Computed values

| crystal | symmetry | case | functional | remark | result |
|---|---|---|---|---|---|
| Ti<sub>5</sub>PtZn<sub>2</sub> | I4/mmm | (100) surface, 9.5 Å thick film | HISS | - | electron work function 4.1 eV |
| MgCdZn<sub>2</sub>Se<sub>4</sub> | Cm | (010) surface, 6.2 Å thick film | HSE06 | - | theoretical band-gap energy 2.9 eV |
| CuAlSTe | Cc | Cl substituting for Te, 1 in 8 | HSE06 | - | theoretical largest energy gap near the Fermi level 1.863 eV; theoretical gap between the highest occupied and lowest unoccupied levels 0.000 eV |
| ordered Sn<sub>0.6</sub>Ge<sub>0.4</sub>Se<sub>2</sub> | C2/m | - | HSE12 | - | theoretical lowest direct bandgap 1.089 eV |
| TiSn<sub>2</sub>TaS<sub>8</sub> | P2/m | 2D slab, N = 3 layers | rev-vdW-DF2 | - | density of electronic states g(E) within roughly 0.2 eV on either side of the Fermi level 0.193 states/eV per atom |
| Y3Pd2Ga3Ge | P-62m | - | PBEsol | - | volume per atom 20 A^3/atom |
| Co<sub>3</sub>Pt<sub>2</sub>NiSi<sub>3</sub> | P3m1 | (11-20) surface, 7.6 Å thick film | r2SCAN | - | density of electronic states g(E) within roughly 0.2 eV on either side of the Fermi level 0.503 states/eV per atom; electron spin polarization in an energy window around E<sub>F</sub> -5.05 %; maximum local spin moment 1.527 μ_B |
| Ca2TeF2 | I4/mmm | Ag substituting for Ca, 1 in 10 | SCAN | - | theoretical largest energy gap near the Fermi level 1.400 eV; theoretical gap between the highest occupied and lowest unoccupied levels 0.000 eV |
| LaFeAl<sub>2</sub>O<sub>6</sub> | R3 | - | PBEsol | not the ground state | formation energy per atom -2.7 eV/atom |
| CsO<sub>2</sub>Cl | Cmcm | (100) surface, 6.5 Å thick film | PBEsol | - | conduction band minimum below the vacuum level 1.9 eV |
| SnSi<sub>3</sub>C | Imm2 | (010) surface, 7.5 Å thick film | HSE06 | - | electron work function 4.7 eV |
| Pt<sub>6</sub>PdNi<sub>8</sub> | C2/m | point defect Ni<sub>Pt</sub>[0] (site 1 of 2), 30-atom host supercell, chemical potentials taken from the elemental phases | r2SCAN | - | E<sub>f</sub> 0.3 eV |
| CaPt<sub>2</sub>GaSi | P4/nmm | (100) surface, 6.2 Å thick film | r2SCAN+D3(BJ)-ATM | - | surface formation energy 1.3 J/m2 |
| alpha-strontium metasilicate | C2/c | point defect K<sub>Sr</sub> (site 2 of 2), sublattice concentration 1/6 | GAM | - | total magnetization of the cell 0.999 μ_B; maximum local spin moment 0.100 μ_B |
| Na<sub>2</sub>CaSnBr<sub>6</sub> | R3 | point defect H<sub>i</sub>[0], 30 atoms per supercell | PBEsol | - | total magnetization of the cell 1 μ_B; maximum local spin moment 0.261 μ_B |
| PdAu<sub>2</sub>Cu<sub>2</sub>Zn<sub>2</sub> | C2/m | (001) surface, 6.3 Å thick film | HSE06 | doubtful: it includes the strain energy of another functional's geometry | surface formation energy 1.3 J/m2 |
| Al<sub>3</sub>AsSb<sub>2</sub> | P6<sub>3</sub>mc | (10-10) surface, 11.0 Å thick film | PBEsol | - | ionization potential 4.8 eV |
| YMoN<sub>3</sub> | P2<sub>1</sub>/m | (010) surface, 3.6 Å thick film | LDA | - | theoretical band-gap energy 1.4 eV |
| ordered TaSe<sub>0.25</sub>S<sub>2.75</sub> | Pm | - | rev-vdW-DF2 | - | R at 589 nm 44.70 %; index of refraction at 589 nm 4.442; imaginary refractive index (589 nm) 1.585; index of refraction at 193 nm 1.783; imaginary refractive index (193 nm) 2.293 |
| La2Ag2SiSn | P3m1 | - | PET-OMAD-S (machine-learned potential) | - | lowest zone-center optical phonon frequency (negative if imaginary) 71.48 cm^-1 |
| MgIn<sub>2</sub>As<sub>2</sub> | - | thin (10-10)-oriented layer, thickness t ≈ 10 Å (ordered-cell indices), Al substitution at the outermost In sites | HSE03 | doubtful | density of electronic states g(E) within roughly 0.2 eV on either side of the Fermi level 0.540 states/eV per atom |
| Tl2Te3 | C2/c | (010) surface, 12.9 Å film | MACE-MPA-0 (machine-learned potential) | - | surface formation energy 0.1 J/m2 |
| MgBeHg<sub>4</sub>S<sub>6</sub> | Cm | - | optPBE-vdW | - | orientationally averaged effective hole mass (harmonic average) 0.330 m_0; E<sub>mix</sub> (ref. MgHg<sub>2</sub>S<sub>3</sub> and BeHg<sub>2</sub>S<sub>3</sub>, both Cmc21) 6.767 meV atom⁻¹ |
| RbLiZnO<sub>2</sub> | C2/m | (110) surface, 12.7 Å thick film | r2SCAN | - | ionization potential 3.4 eV |
| RuPdO4 | - | (010) film, about 10 Å thick ({110} on the underlying tetragonal axes), with S for the outermost O | r2SCAN | - | electron work function 6.0 eV |
| Mg<sub>2</sub>Cd<sub>3</sub>Se<sub>2</sub>Te<sub>3</sub> | Imm2 | - | LDA | - | orientationally averaged effective hole mass (harmonic average) 0.266 m_0 |
| Hf5FeSb2 | C2/c | Mo substituting for Fe, 1 in 4 | N12-SX | - | density of electronic states g(E) within roughly 0.4 eV on either side of the Fermi level 0.586 states/eV per atom |
| IrNi | I4<sub>1</sub>/amd | - | SevenNet-0 (machine-learned potential) | - | volume per atom 13 A^3/atom |
| CsCl-type NiMn | - | point defect Pb<sub>Mn</sub>, sublattice concentration 1/16 | LDA | doubtful: it includes the strain energy of another functional's geometry | ΔE<sub>sub</sub> 0.4 eV |
| L21 GdPd<sub>2</sub>In | - | point defect Ca<sub>Gd</sub>, sublattice concentration 1/8 | PBEsol+DMFT | - | largest paramagnetic-state d-shell local moment at long times 0.015 μ_B; largest instantaneous d-shell magnetic moment 0.733 μ_B |
| SrPd2Ga5 | Immm | La substituting for Sr, 1 in 4 | PBEsol | - | density of electronic states g(E) within roughly 0.4 eV on either side of the Fermi level 0.315 states/eV per atom |
| Mn<sub>2</sub>FeSi | I4/mmm | point defect V<sub>Mn</sub>[0] (next to 4 Fe and 4 Mn), 32 atoms per supercell | PBEsol | doubtful | density of electronic states g(E) within roughly 0.4 eV on either side of the Fermi level 0.960 states/eV per atom; electron spin polarization in an energy window around E<sub>F</sub> 65.00 %; total magnetization of the cell 9.318 μ_B; maximum local spin moment 2.416 μ_B |